DFT results

Within r2SCAN, Sc3Mg7N2 (scandium magnesium nitride) in R-3m is found to have a calculated density of 2.42 g cm⁻³, a ΔE vs. competing phases of 9 meV/atom, a cohesion energy of 3.53 eV atom⁻¹ and a total DOS at the Fermi energy of 0.33 per eV per atom. In experiments on Ba3AlSb3 (Cmce), the density is 4.998 g/cm³ (orthorhombic, calculated from the unit cell, X-ray diffraction). Ba3AlSb3 (barium aluminum antimonide) in Cmce was studied in r2SCAN+rVV10, where its calculated density equals 4.96 g cm⁻³, its ΔE vs. competing phases equals -29 meV/atom and its cohesion energy equals 3.82 eV atom⁻¹. Within r2SCAN+D4, LiCuTe (lithium copper telluride) in R-3m is found to have a calculated density of 5.45 g cm⁻³ and a ΔE vs. competing phases of 108 meV/atom. MgRh3Al2 intermetallic in P4/mmm was studied in r2SCAN, where its calculated density equals 7.84 g cm⁻³, its ΔE vs. competing phases equals 6 meV/atom, its cohesion energy equals 5.21 eV atom⁻¹ and its total DOS at the Fermi energy equals 0.20 per eV per atom. Within r2SCAN+rVV10, TcGa2Ge (technetium gallium germanide) in Cmce is found to have a calculated density of 7.11 g cm⁻³, a cohesion energy of 4.21 eV atom⁻¹ and a total DOS at the Fermi energy of 0.198 per eV per atom. Within r2SCAN+rVV10, actinium phosphide (AcP) in Fm-3m is found to have a calculated density of 6.88 g cm⁻³, a ΔE vs. competing phases of -246 meV/atom and a cohesion energy of 5.44 eV atom⁻¹. Ca2YTe3 (calcium yttrium telluride) in P4/nmm was studied in r2SCAN+rVV10, where its calculated density equals 4.98 g cm⁻³, its ΔE vs. competing phases equals 16 meV/atom, its cohesion energy equals 4.51 eV atom⁻¹ and its total DOS at the Fermi energy equals 0.21 per eV per atom. BiSc4Si2O4 in I4/mmm was studied in r2SCAN, where its calculated density equals 4.80 g cm⁻³, its ΔE vs. competing phases equals 85 meV/atom, its cohesion energy equals 6.02 eV atom⁻¹ and its total DOS at the Fermi energy equals 0.13 per eV per atom. CsAlO2 in C2/c was studied in r2SCAN, where its calculated density equals 3.89 g cm⁻³, its ΔE vs. competing phases equals 144 meV/atom and its cohesion energy equals 5.12 eV atom⁻¹. ζ-Ta4C3 in R-3m was studied in r2SCAN, where its calculated density equals 14.69 g cm⁻³, its ΔE vs. competing phases equals -3 meV/atom, its cohesion energy equals 8.48 eV atom⁻¹ and its total DOS at the Fermi energy equals 0.20 per eV per atom. Within r2SCAN+rVV10, NaTl2LaS3 (sodium thallium lanthanum sulfide) in P21/m is found to have a calculated density of 5.60 g cm⁻³ and a cohesion energy of 4.13 eV atom⁻¹. Within r2SCAN, TaBeB (tantalum beryllium boride) in I-4m2 is found to have a calculated density of 11.25 g cm⁻³, a ΔE vs. competing phases of 22 meV/atom, a cohesion energy of 6.69 eV atom⁻¹ and a total DOS at the Fermi energy of 0.07 per eV per atom. Within r2SCAN, Nb3MoC4 (niobium molybdenum carbide) in Pm-3m is found to have a calculated density of 7.96 g cm⁻³, a cohesion energy of 7.35 eV atom⁻¹ and a total DOS at the Fermi energy of 0.422 per eV per atom. Within r2SCAN, Be2CrTe3 in P2/m is found to have a calculated density of 5.04 g cm⁻³ and a cohesion energy of 3.35 eV atom⁻¹. Within r2SCAN, BiCdO3 (bismuth cadmium oxide) in R3 is found to have a calculated density of 8.51 g cm⁻³, a ΔE vs. competing phases of 22 meV/atom and a cohesion energy of 3.53 eV atom⁻¹. Measurements on HfSnS3 (orthorhombic, Pnma) find a density of 5.578 g/cm³ (calculated from X-ray cell). Within r2SCAN, HfSnS3 in P21/c is found to have a calculated density of 5.57 g cm⁻³, a ΔE vs. competing phases of 45 meV/atom and a cohesion energy of 4.94 eV atom⁻¹. Ni4InO8 (nickel indium oxide) in R-3m was studied in r2SCAN, where its calculated density equals 5.48 g cm⁻³, its cohesion energy equals 4.49 eV atom⁻¹ and its total DOS at the Fermi energy equals 0.12 per eV per atom. Within r2SCAN+D4, BiAsO3 in P21/c is found to have a calculated density of 7.34 g cm⁻³ and a ΔE vs. competing phases of 7 meV/atom. L12 ScGa3 in Pm-3m was studied in r2SCAN, where its calculated density equals 6.25 g cm⁻³, its ΔE vs. competing phases equals -45 meV/atom, its cohesion energy equals 3.65 eV atom⁻¹ and its total DOS at the Fermi energy equals 0.43 per eV per atom. L21 AgAuZn2 was studied in r2SCAN, where its calculated density equals 11.66 g cm⁻³, its ΔE vs. competing phases equals -5 meV/atom, its cohesion energy equals 2.47 eV atom⁻¹ and its total DOS at the Fermi energy equals 0.23 per eV per atom. Te3Se3 in R3 was studied in r2SCAN, where its calculated density equals 5.25 g cm⁻³, its ΔE vs. competing phases equals 7 meV/atom and its cohesion energy equals 2.40 eV atom⁻¹. Within r2SCAN, NaLiB2C2 in P63/mmc is found to have a calculated density of 2.46 g cm⁻³, a ΔE vs. competing phases of 18 meV/atom and a cohesion energy of 5.32 eV atom⁻¹. In experiments on CaNb2O6 (fersmite, Pbcn), the density is 4.79 g/cm³ (natural mineral, about 6 wt% rare-earth oxides and 2 wt% TiO2). vigezzite (calcium metaniobate) was studied in r2SCAN, where its calculated density equals 4.78 g cm⁻³, its ΔE vs. competing phases equals -31 meV/atom and its cohesion energy equals 6.66 eV atom⁻¹. MgBe4Se5 in Cmc21 was studied in r2SCAN+rVV10, where its calculated density equals 4.06 g cm⁻³, its ΔE vs. competing phases equals 41 meV/atom and its cohesion energy equals 4.10 eV atom⁻¹. CdZn3Mn4S8 in Cmm2 was studied in r2SCAN, where its calculated density equals 3.86 g cm⁻³, its ΔE vs. competing phases equals 11 meV/atom and its cohesion energy equals 3.65 eV atom⁻¹. Within r2SCAN+U, NiMn2GeO6 in R3 is found to have a calculated density of 5.60 g cm⁻³ and a ΔE vs. competing phases of 37 meV/atom. Within r2SCAN, HfNbCu in P4/nmm is found to have a calculated density of 10.82 g cm⁻³, a ΔE vs. competing phases of 21 meV/atom, a cohesion energy of 5.66 eV atom⁻¹ and a total DOS at the Fermi energy of 0.77 per eV per atom. Within r2SCAN, Mg15Al2N2 (magnesium aluminum nitride) in P3m1 is found to have a calculated density of 1.98 g cm⁻³, a ΔE vs. competing phases of 43 meV/atom, a cohesion energy of 2.53 eV atom⁻¹ and a total DOS at the Fermi energy of 0.28 per eV per atom. Within r2SCAN, LiZnGeTaN4 in I-4 is found to have a calculated density of 6.63 g cm⁻³, a ΔE vs. competing phases of 113 meV/atom and a cohesion energy of 4.95 eV atom⁻¹. In the lab, LiInTe2 (tetragonal, I-42d) shows a density of 4.87 g/cm³. Within r2SCAN+rVV10, lithium indium telluride (LiInTe2) in Pna21 is found to have a calculated density of 4.77 g cm⁻³, a ΔE vs. competing phases of -28 meV/atom and a cohesion energy of 3.06 eV atom⁻¹. Within r2SCAN, ScTi13N16 (scandium titanium nitride) in P4/mmm is found to have a calculated density of 4.95 g cm⁻³, a ΔE vs. competing phases of 63 meV/atom, a cohesion energy of 6.52 eV atom⁻¹ and a total DOS at the Fermi energy of 0.27 per eV per atom. MnTcN in P63mc was studied in r2SCAN, where its calculated density equals 8.41 g cm⁻³, its ΔE vs. competing phases equals 121 meV/atom and its cohesion energy equals 5.05 eV atom⁻¹.